Computed values

We ran DFT-r2SCAN on a zirconium atom occupying a hafnium lattice site (site 2 of 3) in Hf5TiC2N4 (C2/m) (20% Zr) and found that its a-axis lattice constant is 16.56 Å, its unit cell dimension b is 3.196 Å, its c lattice constant is 5.564 Å, its doped-site bond distance d_avg, averaged over the 6 nearest neighbours is 2.305 Å and its relative change in mean atomic volume is 0.793 %.
We ran r2SCAN+D3(BJ) on an arsenic atom occupying a sulfur lattice site (site 2 of 5) in NbW2S5Te (Cm) (10% As) and found that its a-axis lattice constant is 12.72 Å, its unit cell dimension b is 3.304 Å, its c lattice constant is 10.04 Å, its doped-site bond distance d_avg, averaged over the 3 nearest neighbours is 2.567 Å and its relative change in mean atomic volume is 0.402 %.